Simulation summary

According to r2SCAN, Sr2Fe2OSe2F2 [I4/mmm] has a C$_{11}$ of 149 GPa, a C$_{12}$ of 66.3 GPa, a C$_{13}$ of 48.9 GPa, a C$_{33}$ of 79.8 GPa, a C$_{44}$ of 43.4 GPa and a C$_{66}$ of 49.5 GPa.

According to r2SCAN, AlAu$_4$Pd [Amm2, No. 38] has a C$_{44}$ of 43.9 GPa, a C$_{55}$ of 25.7 GPa and a C$_{66}$ of 29.9 GPa.

At the r²SCAN+U level, Ni$_6$O$_7$ [P$\bar{1}$, No. 2] shows a C$_{44}$ of 88.7 GPa, a C$_{55}$ of 93.2 GPa, a C$_{66}$ of 95.0 GPa, a C$_{14}$ of 2.1 GPa, a C$_{15}$ of -20.1 GPa and a C$_{16}$ of 6.2 GPa.

According to r2SCAN, In$_4$PdYb [Cmcm, No. 63] has a C$_{44}$ of 27.3 GPa, a C$_{55}$ of 42.3 GPa and a C$_{66}$ of 21.9 GPa.